Calculated properties

According to r2SCAN, lead incorporated on the platinum sublattice (Pb_{Pt}) (11-fold site) in Pt2Ge (P31m) (1 in 18) has an a-axis lattice constant of 6.656 angstrom, a cell length c of 3.730 angstrom, a mean dopant–neighbour distance over the 11 closest atoms of 3.026 angstrom and a ΔV/V (per-atom volumes) of 3.207 %.
At the r2SCAN level, the (110) face of AlIrSc2 (P4/mmm) (11.6 Å film) shows an electron work function of 4.05 eV.
At the r2SCAN level, the (100) face of Sn4Au4Cu3In (C2/m) (13.2 Å film) shows a density of electronic states g(E) within roughly 0.2 eV on either side of the Fermi level of 0.346 states/eV per atom.
At the PBEsol level, CuAgBaSeS (C2/m) shows a formation energy of -0.88 eV/atom.
According to HSE06, a neutral As vacancy in La2AsSe (Pmmn) (32-atom cell, from the pure elements) (remark: doubtful: it includes the strain energy of another functional's geometry) has a formation energy of 4.25 eV.
According to vdW-DF-C09, a neutral vacancy on the gallium sublattice (V_{Ga}) (next to 2 Ga and 8 Ti) in Ga3Ti5 (C2/c) (32-atom cell, Ga-rich) (remark: doubtful: it includes the strain energy of another functional's geometry) has a formation energy of 3.02 eV.
According to PBEsol, yttrium incorporated on the tellurium sublattice (Y_{Te}) in α-tellurium dioxide (1 in 8) has a substitution energy of -5.63 eV.
According to r2SCAN, a 2D form of NbOBr2 (niobium oxide dibromide) (P-1) (2 layers) has an average electron effective mass of 0.63 m₀.
At the r2SCAN level, titanium incorporated on the indium sublattice (Ti_{In}) (site 3 of 3) in In3N2P (Cmc2_1) (1 in 12) shows a density of electronic states g(E) within roughly 0.4 eV on either side of the Fermi level of 0.082 states/eV per atom, a spin polarization around the Fermi energy of 60.98 %, a net spin magnetization integrated over the cell of 0.778 μ_B and a largest local spin magnetic moment μ_spin of 0.476 μ_B.
According to PBEsol, the (100) face of LaO2 (P-1) (8.8 Å film) has a γ_surf of 0.71 J/m².
At the PBEsol level, Pd2IrMg6 (P-3m1) shows a formation energy of -0.36 eV/atom.
According to HSE06, the (11-20) face of In4NP3 (P3m1) (4.0 Å film) has a calculated lowest direct band-gap energy E_dir of 2.659 eV.
At the PBEsol level, SrSiO3 (strontium metasilicate) (Pna2_1) shows a formation energy of -3.03 eV/atom. In the lab, SrSiO3 (C2/c) shows a formation enthalpy of -1601 kJ/mol (298 K).
At the r²SCAN+rVV10 level, a neutral Ni vacancy (next to 4 Au, 4 In and 3 Ni) in Ni2AuIn2 (P3m1) (30-atom cell, from the pure elements) shows a formation energy of 0.50 eV.
According to r2SCAN, tungsten incorporated on the rhodium sublattice (W_{Rh}) in L12 Rh3Ta (1 in 24) has a substitution energy of 1.32 eV.
According to r2SCAN, InHf2 (P2_1/m) has a calculated band gap of 0.00 eV.